Computed values

When dicobalt hexacarbonyl tert-butylacetylene adsorbed on dried amorphous SiO2, with strained, exposed Si and 1.4 free OH per nm² (adsorbed as the whole molecule, 0.69 per square nanometre) is calculated with r2SCAN+rVV10 (remark: one small patch, and a learned potential made the glass; the surface is metastable, as it has a lower form), the min. d(H···O), H-bond with surface O-H as the donor is 2.02 angstrom.

When XeF<sub>2</sub> on β-Si<sub>3</sub>N<sub>4</sub>(0001) with surface coverages of 6.0 OH/nm² and 6.0 NH/nm² (adsorbed as the whole molecule, 0.67 per square nanometre) is calculated with r2SCAN+rVV10 (remark: the surface is metastable, as it has a lower form; at best metastable, as a reacted form is lower in r2SCAN+rVV10), the minimum H-bond length, surface N-H···F (H···acceptor distance) is 2.16 angstrom and the maximum change in Xe–F bond length upon adsorption is 0.042 angstrom.

When HF/hydroxylated α-Al<sub>2</sub>O<sub>3</sub>(0001), bridging OH density 15.3 nm⁻² (adsorbed as the whole molecule, 0.73 per square nanometre) is calculated with r2SCAN+rVV10, the shortest hydrogen bond donated by the adsorbate's F-H group, H···O distance is 1.38 angstrom and the maximum change in F–H bond length upon adsorption is 0.099 angstrom.

We ran r2SCAN+rVV10 on SiH3(NMe2) adsorbed on TiN(111), with a full layer of NH in the places of the next N (coverage 1.08 per nm², intact) (remark: an idealized termination) and found that its min. d(H···N), H-bond with surface N-H as the donor is 2.17 angstrom.